[transition-state theory on r2SCAN+rVV10 (no better than guessing on published processes)] amorphous Si3N4 with 4.3 NH2 and 4.3 NH per nm² versus amorphous SiO2 with 4.1 OH per nm², initial uptake of Hf(NO3)4 with no inhibitor, precursor at 10 Pa (remark: this method missed its lab check on sticking probabilities; first steps on ideal surfaces, not a film's selectivity; one patch of a glass that a learned potential made; the limits are for a further step that takes 1 s or no time; the slab has a lower form; this approach missed its lab check on selectivity; uptake on Si3N4 may be too high): lower bound of log10 of the Si3N4-to-SiO2 uptake-rate ratio at 150 °C = 0.0, upper limit of log10 of the uptake rate on Si3N4 over that on SiO2 at 150 °C = 1.8